Simulation summary

Q: What does r2SCAN+D3(BJ)-ATM give for the (001) surface plane of Ra₂PdO₃ (space group Immm, orthorhombic) (13.5 Å thick layer)?
A: The ionization potential is 2.1 eV.

Q: What does HSE06+D3(BJ) give for a nanosheet of La₂GeI₂ (space group P3̄m1, trigonal) (2 monolayers)?
A: The ionization potential is 5.2 eV.

Task: estimate the vdW-DF-cx result for a nanosheet of PtS₂ (space group Pbca, orthorhombic) (3 monolayers).
Answer: ionization potential 5.4 eV

Q: What does r2SCAN give for the (100) surface plane of melilite-type Ba₂CuGe₂O₇ (8.5 Å thick layer)?
A: The ionization potential is 4.1 eV.

Q: What does sX-LDA give for the (100) surface plane of NaLiTe (space group P4/nmm, tetragonal) (13.4 Å thick layer)?
A: The ionization potential is 5.0 eV.

Q: What does HSE12s give for a (112̄0)-oriented slab of KNaGe₂As₂ (thickness ~8 Å, Li replacing the outermost Na atoms) (remark: doubtful: the cells may differ in a second way, such as a distortion that only some of them made, so their differences needn't come from the stated change)?
A: The ionization potential is 3.3 eV.

Task: estimate the r2SCAN result for the (100) surface plane of Cd₂STe (space group Pmn2₁, orthorhombic) (13.1 Å thick layer).
Answer: ionization potential 5.9 eV

Task: estimate the rVV10 result for a sheet of Ga2TeSe (space group Pnma) (1 layer).
Answer: ionization potential 5.6 eV